Calculated properties

DFT (LDA) run on PbZnSSe (P3m1), +1.5% uniaxial strain along [0001] finished: strain-induced change in total energy = 0.290 meV per atom, σ_uniaxial (tensile > 0) = 0.262 GPa